First-principles data

ordered Ba2SnSe0.5S3.5 [P1]
functional: HISS
average volume per atom: 31 Å³ per atom

ScAgGa intermetallic [P-6m2]
functional: MACE-MPA-0 (machine-learned potential)
Voigt–Reuss–Hill shear modulus: 41.78 GPa
isotropic Young's modulus in the Voigt–Reuss–Hill (VRH) scheme: 106.5 GPa
elastic stiffness c11: 169.4 GPa
elastic stiffness c12: 71.33 GPa
elastic stiffness c13: 37.26 GPa
elastic stiffness c33: 108.5 GPa

TaNbInC (tantalum niobium indium carbide) [P-3m1]
functional: PBEsol+DMFT
maximum PM-phase persistent d-shell moment: 0.071 μ_B
maximum equal-time d-shell moment: 1.702 μ_B
m*/m_band: 1.040

FeNiCu2 [I-4m2]
functional: LAK
magnetic moment: 1.0 μ_B/atom